Computed values

* orthorhombic TiCo6Al6 (space group Immm, orthorhombic), +1% biaxial strain in the (001) plane: GGA-PBEsol magnetic moment per atom 0.24 μB/atom
* tetragonal In3GaSb4 (space group P4/mmm, tetragonal): PET-MAD-S 1.6 (machine-learned potential) compression modulus 53 GPa